DFT results

formula & method & remark & log10 of the doping limit per cm³ \\
\hline
4H polytype of SiC containing 10^18.3 Al dopant atoms/cm³ after 1700 °C growth in a 10^−1 bar hydrogen ambient with anion share 1 followed by annealing at 1200 °C & VASP (PBEsol with hybrid band edges) & hydrogen from H2 or its compound with the anion, whichever gives it the lower chemical potential; in holes, at the solubility limit & 17.19 \\
10^17 cm⁻³ P-doped CdTe from growth at 800 °C and anion share 0.25 & our DFT code (r²SCAN) & in holes, at the solubility limit & 19.52 \\